Computed values

* Ag6SiWO8 (space group R3, #146): PBE volume 15.9 Å³ per atom
* spinel Ni2ZnO4, non-spin-polarized: revPBE (remark: doubtful: it includes the strain energy of another functional's geometry) energy relative to the ferromagnetic start 138.8 meV per Ni atom